Calculated properties

- an In vacancy near the interface of amorphous HfO2 on amorphous In2O3, 3.0 Å into the amorphous In2O3 from interface 1: r2SCAN (remark: one site in one model; a metastable level in HSE06; the glass itself may hold the carrier; includes a wider rearrangement of the stack; a broken-symmetry spin state; the same calculation in HSE06 missed its lab check) thermodynamic transition level ε(+3/+2) relative to the valence band maximum of amorphous In2O3 0.01 eV, thermodynamic transition level ε(+2/+1) relative to the valence band maximum of amorphous In2O3 0.23 eV